Simulation summary

Crystal & Space group & Case & Functional & Result \\
\hline
In3AlP2As2 & Amm2 & +1% uniaxial strain along [001] & PET-OMAD-S (machine-learned potential) & lowest zone-center optical phonon frequency (negative if imaginary) 43.37 cm^-1 \\
ordered Al$_{0.25}$In$_{0.25}$Ga$_{0.5}$P$_{0.75}$As$_{0.25}$ & Cm, no. 8 & - & DFT-PBEsol & lowest zone-center optical phonon frequency (negative if imaginary) 80.09 cm^-1 \\
strontium scandate & Ama2, no. 40 & - & DFT-PBEsol & lowest zone-center optical phonon frequency (negative if imaginary) -51.90 cm^-1; ε$_{∞}$ (isotropic average) 3.521; long-wavelength index of refraction (isotropic average) 1.876 \\
Mg$_{2}$N$_{3}$Ta & C2/c, no. 15 & - & PET-MAD-S 1.6+D3(BJ) (machine-learned potential) & lowest zone-center optical phonon frequency (negative if imaginary) 124.9 cm^-1; direction-averaged lattice contribution to the thermal conductivity at room temperature 25.09 W/(m·K); κ$_{l}$,avg (300 K, no isotope scattering) 25.33 W/(m·K) \\
CdP$_{2}$Sr$_{2}$ & P3m1, no. 156 & - & PET-OMat-S (machine-learned potential) & lowest zone-center optical phonon frequency (negative if imaginary) 67.47 cm^-1 \\
ordered HfSiSe$_{0.5}$S$_{0.5}$ & P4mm, no. 99 & same cell size and shape as Hf$_{2}$Ge$_{2}$SeS & PET-OMAD-S (machine-learned potential) & lowest zone-center optical phonon frequency (negative if imaginary) 89.79 cm^-1 \\
Ag$_{2}$ScSi$_{2}$ & I4/mmm, no. 139 & - & DFT-HSE06 & lowest zone-center optical phonon frequency (negative if imaginary) 79.57 cm^-1 \\
Al$_{5}$AsN$_{2}$P$_{2}$ & I$\bar{4}$m2, no. 119 & at 1.5 GPa & DFT-PBEsol & lowest zone-center optical phonon frequency (negative if imaginary) 71.42 cm^-1; ε$_{∞}$ (isotropic average) 8.303; long-wavelength index of refraction (isotropic average) 2.882 \\